DFT results

r²SCAN gives a vacant Zr site (Va$_\text{Zr}$) in monoclinic ZrO$_{2}$ in P2$_{1}$/c (net spin 1 μB at charge -3 and 0 μB at charge -4) (remark: one charge is never the lowest (negative U); the host also self-traps holes; such energies were too low in their lab check) a vertical photoionization energy (hole release from charge -3) of 2.54 eV.

optB88-vdW//rev-vdW-DF2 predicts that the reaction 1/2 [IrCl3]2(g) + 3/4 N2H4(g) → Ir(s) + 3/4 N2(g) + 3 HCl(g) (remark: this method missed its lab check, putting depositions too far uphill) has an electronic reaction energy of -1.94 eV, a reaction free energy with each gas at 1 bar (200 °C) of -3.88 eV, a reaction free energy with each gas at 1 bar (300 °C) of -4.21 eV and a reaction free energy with each gas at 1 bar (400 °C) of -4.54 eV.

HISS predicts that a Si dangling bond (backed by three O) with added F near the interface of SiO2 on Si(110) (4.3 Å into the amorphous SiO2 from interface 2) (remark: one site in one model; shallow levels aren't counted; a lower structure may be missing) has a stable charge across the gap of Si of 0.00 e.

DD-PBE0 on HSE06 geometries gives a Si–vacancy defect pair (Si$_\text{Al}$–Va$_\text{O}$) in sapphire (Al$_{2}$O$_{3}$) (charge -2, spin 1/2, about C1 symmetry, nucleus: Si with 1 O at 1.90 Å, part of the defect and with the most spin) (remark: the isotropic part lacks core polarization) an isotropic ²⁹Si hyperfine coupling a of -781 MHz and an axial ²⁹Si hyperfine coupling b (A∥ = a + 2b) of -74.4 MHz.

r²SCAN+rVV10 predicts that AlN, layered hexagonal, buckling suppressed by constraint, Sc dopant on 37.5% of cation sites (stress-free, one quasi-random Al30Sc18N48 cell) has a lattice constant a of 3.448 Å and a lattice constant c of 4.292 Å.

LAK + Boltzmann transport with a constant mean free path predicts that cubic YPb$_{3}$ in Pm-3m (r2SCAN structure) (remark: not checked against measurements) has a transverse orbital magnetoresistance Δρ/ρ (averaged over three axes, with field times mean free path at 100 T nm) of 2.9 %, a transverse orbital magnetoresistance Δρ/ρ (averaged over three axes, with field times mean free path at 1000 T nm) of 52 %, a longitudinal orbital magnetoresistance Δρ/ρ (averaged over three axes, with field times mean free path at 100 T nm) of 2.0 % and a longitudinal orbital magnetoresistance Δρ/ρ (averaged over three axes, with field times mean free path at 1000 T nm) of 29 %.

r²SCAN+rVV10 gives KTaO$_{3}$ perovskite (stress-free, space group Pm-3m, pseudocubic axes a ≤ b ≤ c) (remark: this method missed its lab check; the soft mode is very sensitive to the pseudopotentials) a soft-mode frequency along a of 89 cm-1, a soft-mode frequency along b of 87 cm-1, a soft-mode frequency along c of 87 cm-1, a soft-mode share of the ionic permittivity along a of 0.95, a soft-mode share of the ionic permittivity along b of 0.96 and a soft-mode share of the ionic permittivity along c of 0.96.

binary-encounter-Bethe (BEB) theory on Hartree-Fock orbitals with an ωB97M-V threshold predicts that gaseous SiCl2(SMe2) (name: dichloro(dimethyl sulfide)silicon) (remark: not checked against measurements) has an electron-impact ionization rate coefficient (Maxwellian electrons, kT = 2 eV) of 7.1e-16 m³/s, an electron-impact ionization rate coefficient (Maxwellian electrons, kT = 3 eV) of 4.8e-15 m³/s, an electron-impact ionization rate coefficient (Maxwellian electrons, kT = 5 eV) of 2.8e-14 m³/s and an electron-impact ionization rate coefficient (Maxwellian electrons, kT = 10 eV) of 1.4e-13 m³/s.

r²SCAN+rVV10//rev-vdW-DF2 predicts that RhF2 adsorbed on Rh(111) (remark: the same calculation in rev-vdW-DF2 missed its lab check; the slab's lower magnetic state isn't used) has a formation energy (against Rh(s), HF(g) and H2(g)) of 0.60 eV.

LAK on r²SCAN geometries gives an O atom (bonded to 2 In, 1 Ga and 1 Zn; 3.05 Å from the defect) at interstitial H (charge -1; as H on metal; nearest metals In at 1.7 Å, Zn at 1.9 Å, Ga at 2.3 Å, Ga at 2.9 Å and In at 3.3 Å) in amorphous InGaZnO_x (In/Ga/Zn molar ratio 1/3/2) (remark: such values missed their lab check; a learned potential made the glass; usually not the lowest form at this charge) a quadrupole coupling C_Q of ¹⁷O of 4.02 MHz.

transition-state theory on optB88-vdW//r²SCAN+rVV10 gives HfCl4 adsorbed on clean (0001) facet of Co (0.84 nm² cell) (remark: not checked against measurements) a Arrhenius activation energy of molecular desorption (250 °C) of 1.75 eV, a log10 of the rate constant of molecular desorption in s⁻¹ (150 °C) of -4.2, a log10 of the rate constant of molecular desorption in s⁻¹ (250 °C) of -0.1, a log10 of the rate constant of molecular desorption in s⁻¹ (350 °C) of 2.5 and a log10 of the rate constant of molecular desorption in s⁻¹ (450 °C) of 4.5.

rev-vdW-DF2 predicts that an adlayer of CO on N/Ti-terminated TiN(100) (1.07 nm² cell) (remark: not checked against measurements; the surface itself rearranges; a forced packing, past saturation) has a mean adsorption energy per adsorbate (negative if bound) (14.9 per nm²) of -0.26 eV.

RPBE//r²SCAN+rVV10 gives (2,4-dimethylpentadienyl)(ethylcyclopentadienyl)ruthenium adsorbed on bare Cu(111) (0.88 nm² cell) (remark: not checked against measurements; crowded by its periodic images) a molecular adsorption energy (negative if bound) of 0.52 eV.

r²SCAN gives antipolar orthorhombic (Pbca) ZrO2 with Ce on 12.5% of the cation sites, with the dopants filling adjacent cation planes in turn, normal to the polar phase's b axis (stress-free, Zr28Ce4O64 cell) a shortest edge of the pseudocubic cell of 5.107 Å, a middle edge of the pseudocubic cell of 5.151 Å and a longest edge of the pseudocubic cell of 5.300 Å.

HSE06//r²SCAN+rVV10 predicts that the reaction O(surface) + Br2(g) → 2 Br(surface) + 1/2 O2(g) on restructured clean β-Ga$_{2}$O$_{3}$(010) after O-to-Br exchange of 0.7 O nm⁻² at 2 Br per O removed (1.37 nm² cell) (remark: not checked against measurements; a rebuilt layer, which a real surface needn't reach) has a mean reaction energy (from zero up to this coverage) of -1.58 eV.

PBE0-D3(BJ)//ωB97X-D3(BJ) gives the gas-phase ion-pair formation e⁻ + GaH2(NMe3) → GaH(NMe3)⁺ + H⁻ + e⁻ (remark: not checked against measurements) a thermochemical threshold energy at 0 K of 7.98 eV.

optB88-vdW//rev-vdW-DF2 gives CH3NCH2 adsorbed on Al/Rh-terminated RhAl(110) (remark: the same calculation in rev-vdW-DF2 missed its lab check on binding energies) a harmonic free energy of adsorption at 10 Pa (200 °C) of 0.06 eV, a harmonic free energy of adsorption at 10 Pa (300 °C) of 0.33 eV and a harmonic free energy of adsorption at 10 Pa (400 °C) of 0.61 eV.

DD-PBE0 gives Cl_i in amorphous InGaZnO$_{4}$ (at a site where it rests at charge -1 as a chloride ion, with Cl bonded to In at 2.50 Å, Ga at 2.58 Å, Ga at 2.68 Å, Fermi level at the conduction band minimum, against ½Cl2) (remark: a learned potential made the glass; not checked against measurements; one site in one model; includes a lasting rearrangement of the glass) a formation energy (charge -1) of -1.09 eV.

r²SCAN+rVV10 predicts that (2,4-dimethylpentadienyl)(ethylcyclopentadienyl)ruthenium adsorbed on Si(100)-(2×1), with one OH and one H on each dimer, and every OH on the same side of the row (coverage 0.85 per nm², intact) has a net Bader charge on the adsorbate of 0.06 e and a vacuum level shift on adsorption of -0.46 eV.

r²SCAN+rVV10//rev-vdW-DF2 gives the reaction 2 Rh(acac)3(g) + 9 Al(N(CH3)2)3(g) + 15/2 H2(g) → Rh2Al9(s) + 6 CH3CHCH2(g) + 27 CH3NCH2(g) + 6 C2H4(g) + 12 H2O(g) (acac: acetylacetonate) (remark: this method missed its lab check, putting depositions too far uphill) an electronic reaction energy of 34.60 eV, a reaction free energy with each gas at 1 bar (200 °C) of 5.72 eV, a reaction free energy with each gas at 1 bar (300 °C) of 0.13 eV and a reaction free energy with each gas at 1 bar (400 °C) of -5.41 eV.

B3LYP-D4/C-PCM with 12 explicit outer waters predicts that aqueous C4H4NO2⁻ (singlet; ligand, in any protonation state: succinimidate) (remark: a structure keeps a stray imaginary mode) has a mean number of hydrogen bonds donated to the outer waters of 0.0 and a mean number of hydrogen bonds accepted from the outer waters of 6.

HISS predicts that interstitial N in alpha-quartz SiO2 in P3221 (net spin 1 μB at charge -2 and 0 μB at charge -3, in a metastable form at charge -3) (remark: one charge is never the lowest (negative U); an unsure charge correction; such values missed their lab check) has a relaxation energy (charge -2, from the geometry of charge -3) of 2.27 eV and a relaxation energy (charge -3, from the geometry of charge -2) of 2.23 eV.

transition-state theory on r²SCAN+rVV10 predicts that the reaction Si-F + NH3 → Si-NH2 + HF of one molecule with one Si-F bond in fluorosilicate glass (SiOF) with 7 atomic percent fluorine (model composition Si$_{36}$F$_{8}$O$_{68}$) (at one 1.58 Å bond picked for a low transition state, with the attacked Si bonded to F at 1.58, O at 1.60, O at 1.61 and O at 1.62 Å, and the leaving F to Si at 1.58 Å, the 1st of 2 such) (remark: not checked against measurements; the glass is a bond-switching model; other bonds change too; the highest of 2 saddles; rough, as the saddle's unstable mode wasn't resolved; no tunnelling or back reaction) has a log10 of the prefactor in s⁻¹ (including the zero-point term, 25 °C) of 14.4, a log10 of the rate constant in s⁻¹ (once the molecule is beside the bond, 400 °C) of 8.2, a log10 of the rate per bond in s⁻¹ (in equilibrium with the gas at 1 bar, 400 °C) of 0.9, a log10 of the prefactor in s⁻¹ (including the zero-point term, 400 °C) of 13.3, a log10 of the rate constant in s⁻¹ (once the molecule is beside the bond, 900 °C) of 10.1 and a log10 of the rate per bond in s⁻¹ (in equilibrium with the gas at 1 bar, 900 °C) of 2.5.

scalar-relativistic PBE0 gives the As + Rb system (two neutral atoms in free space) (lowest electronic state found, classical scattering by the repulsive part of the potential, by centre-of-mass energy) (remark: not checked against measurements) a momentum-transfer cross section (at 100 eV) of 4.52 Å², a momentum-transfer cross section (at 300 eV) of 2.71 Å², a momentum-transfer cross section (at 1000 eV) of 1.45 Å² and a momentum-transfer cross section (at 3000 eV) of 0.760 Å².